{"compound": "amorphous In-Zn-O with In:Zn = 5:1", "system": "In atom (with a share of the trapped electrons; neighbours O at 2.17, 2.25, 2.30, 2.32 and 2.45 Å; nearest metal Zn at 2.79 Å; 3.53 Å from the defect) at interstitial H (charge -1; as a hydroxyl; nearest metals Zn at 2.4 Å, In at 2.6 Å, In at 2.6 Å, In at 2.7 Å and In at 2.9 Å)", "method": "LAK on r2SCAN geometries", "remark": "such values missed their lab check, which had only other elements; a learned potential made the glass; metals trap two of the electrons, and in HSE06 such forms are almost never as stable as charge +1; includes a lasting rearrangement of the glass", "quadrupole coupling C_Q of ¹¹⁵In [MHz]": -314, "field-gradient asymmetry η": 0.04}
{"compound": "amorphous In-Zn oxide (In:Zn = 1:1)", "system": "In atom (bonded to 5 O at 2.09 to 2.27 Å), defect-free, quenched sample 5", "method": "LAK on r2SCAN geometries", "remark": "such values missed their lab check, which had only other elements; a learned potential made the glass", "quadrupole coupling C_Q of ¹¹⁵In [MHz]": -269}
{"compound": "amorphous 3:2:1 indium-gallium-zinc oxide", "system": "In atom (bonded to 6 O; 3.85 Å from the defect) at an O vacancy holding two H (charge 0; as two H on metals; the missing O was bonded to 1 In, 1 Ga and 1 Zn; nearest metals Ga at 1.8 Å, Zn at 1.9 Å, In at 2.2 Å, Ga at 3.2 Å and Ga at 3.5 Å)", "method": "HSE06 on r2SCAN geometries", "remark": "such values missed their lab check, which had only other elements; a learned potential made the glass", "quadrupole coupling C_Q of ¹¹⁵In [MHz]": 168}
{"compound": "amorphous In-Zn-O with In:Zn = 1:2", "system": "In atom (bonded to 5 O; 3.28 Å from the defect) at an O vacancy holding two H (charge 0; as two H on metals; the missing O was bonded to 2 In and 2 Zn; nearest metals In at 2.1 Å, Zn at 2.2 Å, Zn at 2.4 Å, In at 2.8 Å and Zn at 3.0 Å)", "method": "HSE06 on r2SCAN geometries", "remark": "such values missed their lab check, which had only other elements; a learned potential made the glass; includes a lasting rearrangement of the glass", "quadrupole coupling C_Q of ¹¹⁵In [MHz]": 311}
{"compound": "amorphous 1:4:1 indium-gallium-zinc oxide", "system": "In atom (bonded to 5 O; to 6 O without the defect; 2.72 Å from the defect) at an O vacancy holding one H (charge +1; as H on metal; the missing O was bonded to 1 In, 1 Ga and 1 Zn; nearest metals Ga at 2.1 Å, Zn at 2.1 Å, In at 2.7 Å, Ga at 2.7 Å and Zn at 3.1 Å)", "method": "HSE06 on r2SCAN geometries", "remark": "such values missed their lab check, which had only other elements; a learned potential made the glass", "quadrupole coupling C_Q of ¹¹⁵In [MHz]": 221}
{"compound": "amorphous In-Ga-O with In:Ga = 1:2", "system": "In atom (bonded to 6 O; to 5 O without the defect; 2.52 Å from the defect) at interstitial H (charge -1; as a hydroxyl; nearest metals In at 2.5 Å, In at 2.5 Å, Ga at 2.5 Å, Ga at 2.6 Å and In at 2.6 Å)", "method": "r²SCAN", "remark": "such values missed their lab check, which had only other elements; a learned potential made the glass; metals trap two of the electrons, and in HSE06 such forms are almost never as stable as charge +1; the sign means little, as η is near 1", "quadrupole coupling C_Q of ¹¹⁵In [MHz]": 174, "field-gradient asymmetry η": 0.94}
{"compound": "amorphous In-Ga-O with In:Ga = 2:1", "system": "In atom (bonded to 5 O; 3.62 Å from the defect) at an O vacancy (charge +2; the missing O was bonded to 1 In and 2 Ga; nearest metals Ga at 2.1 Å, In at 2.2 Å, Ga at 2.6 Å, Ga at 2.8 Å and In at 3.6 Å)", "method": "r²SCAN", "remark": "such values missed their lab check, which had only other elements; a learned potential made the glass; includes a lasting rearrangement of the glass; the sign means little, as η is near 1", "quadrupole coupling C_Q of ¹¹⁵In [MHz]": -307, "field-gradient asymmetry η": 0.90}
{"compound": "amorphous In-Ga-Zn oxide (In:Ga:Zn = 2:3:1)", "system": "In atom (bonded to 5 O; 3.37 Å from the defect) at interstitial H (charge -1; as H on metal; nearest metals Ga at 1.7 Å, In at 1.9 Å, Ga at 2.8 Å, Ga at 3.0 Å and Ga at 3.0 Å)", "method": "r²SCAN", "remark": "such values missed their lab check, which had only other elements; a learned potential made the glass; usually not the lowest form at this charge", "quadrupole coupling C_Q of ¹¹⁵In [MHz]": 320, "field-gradient asymmetry η": 0.28}